- tetragonal SnAu2Yb6Cs2Sb3 in No. 99: r2SCAN+rVV10 (remark: the magnetic order is undecided) maximum local magnetic moment 0.14 μB, μ0M 0.01 T, absolute value of the spin polarization at EF 56 %
- tetragonal MnTbSi in No. 129, elements: metals: r²SCAN lowest antisite pair formation energy 2.77 eV
- orthorhombic La3CSb(103) in No. 62: r²SCAN workfunction 2.83 eV
- SbB4As3O16 in R3: an optimally tuned hybrid (PBE-based, with a spin-orbit correction) theoretical band gap indirectness (E_dir − Eg) from the optimally tuned hybrid 0.00 eV
- SrGeF6 in R-3: r²SCAN theoretical VBM–CBM gap 7.01 eV
- pseudowollastonite-type BaGeO3 in C2/c, interstitial H: r2SCAN, against HSE06's band edges donor CTL below the CB minimum 1.44 eV, acceptor ionization energy 3.98 eV, energy separation between the deepest defect level and the nearest band edge 1.44 eV, formation energy of interstitial H⁺ with the Fermi level at the valence band maximum (H2 gas reference) -2.33 eV
- NiCu2Au5 in P4/mmm, (111) surface, no spin: r²SCAN specific surface energy 1.23 J m-2
- tetragonal Zn15Cd8Mg8SiTe32 in No. 81: HSEsol theoretical band-gap energy (incl. SOC) 1.13 eV, ρ 5.20 g cm⁻³, ΔE vs. competing phases 43 meV atom⁻¹
- trigonal In2Mg2SeS4 in No. 164: HSE06 with spin-orbit coupling minimum direct gap minus fundamental gap from HSE06 with spin-orbit coupling 0.00 eV, SOC-induced band gap narrowing (HSE06) 0.14 eV
- cubic strontium pyrotantalate (Sr2Ta2O7) in No. 227: r²SCAN bulk modulus 168 GPa
- rhombohedral Ir6RuLa12 in No. 148: r²SCAN bulk modulus 62 GPa
- Fe8SnSe18 in C2/c: PBEsol, with faces that a learned potential relaxed and DFT didn't formation energy of a 5 nm nanoparticle from MLIP-relaxed slabs (no DFT relaxation) -0.305 eV atom⁻¹